DFT results

Task: estimate the r2SCAN meta-GGA result for Sr3BCNCl2 (Pnma).
Answer: E<sub>hull</sub> 0.0 meV atom⁻¹, cohesive energy (E<sub>coh</sub>) 4.89 eV per atom and calculated density 3.54 g/cm³

Q: What does r²SCAN+rVV10 give for PrPbTlBr<sub>6</sub> (P-31c)?
A: The NN Pr–Br separation is 2.92 Å, the NN Pb–Br separation is 3.02 Å and the NN Tl–Br separation is 3.28 Å.

Task: estimate the r²SCAN+SOC result for C<sub>3</sub>H<sub>4</sub>N<sub>4</sub>Na<sub>2</sub>O<sub>7</sub> (C2/c).
Answer: valence-band spin splitting Δ<sub>v</sub> 0.00 meV, spin-splitting coefficient α<sub>VB</sub> 0.00 eV Å, magnitude of the conduction-band spin splitting 0.00 meV and spin-splitting coefficient α for conduction electrons 0.00 eV Å

Q: What does r²SCAN+rVV10 give for Tl4Pu3ZrS8 (R-3m)?
A: The Fermi-level DOS including spin-orbit effects is 0.46 per eV per atom.

Task: estimate the r²SCAN shifted to the HSE06 gap result for y-YDS.
Answer: photon energy hν at the 1 per micron onset of direct absorption 6.89 eV, calculated offset of the absorption onset above the band gap 0.50 eV, photon energy hν at the 10 per micron onset of direct absorption 7.47 eV, direct-transition absorption coefficient α(589 nm) 0.00 per μm and maximum theoretical PV efficiency for a 0.5-micrometer-thick absorber (direct absorption only) 0.0 %

Q: What does r²SCAN+rVV10 give for C<sub>24</sub>H<sub>16</sub>Cl<sub>4</sub>Hg<sub>2</sub>N<sub>6</sub> (P-1)?
A: The m*<sub>DOS</sub> (electrons) is 5.6 m_0, the electron effective density of states (Nc) at room temperature is 3.3e+20 cm⁻³, the energy offset of the second conduction band from the first is 0.28 eV, the valence-band hole effective mass is 4.9 m_0, the density of states effective mass of holes is 6.9 m_0 and the 300 K effective density of valence-band states N<sub>V</sub> is 4.5e+20 cm⁻³.

Q: What does r²SCAN+rVV10 give for magnesium indium sulfide (MgIn<sub>2</sub>S<sub>4</sub>) (I-42m)?
A: The magnitude of the In quadrupole coupling constant is 9.49 MHz, the highest-frequency In NQR line is 1.58 MHz, the principal EFG component V<sub>zz</sub> at the S site is -9.79 ×10²¹ V/m², the sulfur electric field gradient (EFG) asymmetry parameter is 0.59, the magnitude of the S quadrupole coupling constant is 16.4 MHz and the highest-frequency S NQR line is 8.68 MHz.

Q: What does r²SCAN+rVV10 give for CuCsO (Cmcm)?
A: The magnitude of the Cu quadrupole coupling constant is 48.9 MHz, the highest-frequency Cu NQR line is 24.5 MHz, the principal EFG component V<sub>zz</sub> at the O site is -6.38 ×10²¹ V/m², the oxygen electric field gradient (EFG) asymmetry parameter is 0.26, the magnitude of the O quadrupole coupling constant is 3.95 MHz and the highest-frequency O NQR line is 1.17 MHz.

Task: estimate the r2SCAN meta-GGA result for InAuPt<sub>2</sub> (I4/mmm).
Answer: R(450 nm) 49 %, R(550 nm) 57 %, R(633 nm) 56 % and R(650 nm) 57 %

Q: What does r²SCAN+rVV10 give for C<sub>8</sub>H<sub>8</sub>CoN<sub>4</sub>O<sub>2</sub>S<sub>2</sub> (P2<sub>1</sub>/c)?
A: The elastic stiffness constant C<sub>44</sub> is 2.3 GPa, the elastic stiffness constant C<sub>55</sub> is 13.9 GPa, the elastic stiffness constant C<sub>66</sub> is 3.5 GPa, the elastic stiffness constant C<sub>15</sub> is 14.4 GPa, the elastic stiffness constant C<sub>25</sub> is -0.3 GPa and the elastic stiffness constant C<sub>35</sub> is 9.7 GPa.

Q: What does r2SCAN meta-GGA give for BaCaPd2 (R-3m)?
A: The principal EFG component V<sub>zz</sub> at the Ba site is -4.84 ×10²¹ V/m², the barium electric field gradient (EFG) asymmetry parameter is 0.00, the magnitude of the Ba quadrupole coupling constant is 27.6 MHz, the highest-frequency Ba NQR line is 13.8 MHz, the principal EFG component V<sub>zz</sub> at the Ca site is 4.79 ×10²¹ V/m² and the calcium electric field gradient (EFG) asymmetry parameter is 0.00.

Task: estimate the r²SCAN+U result for FeGdKO<sub>3</sub> (Cmcm).
Answer: m<sub>e</sub>* 0.63 m_0